DFT results

crystal	space group	method	remark	least vertical distance from the electrons' band to the next, near its edge, in HSE06, up to 5 eV [eV]
BaAl4O7	Pmn21	HSE06 hybrid DFT	-	1.09
NdInO₃	No. 62	HSE06 hybrid DFT	without spin-orbit coupling	2.24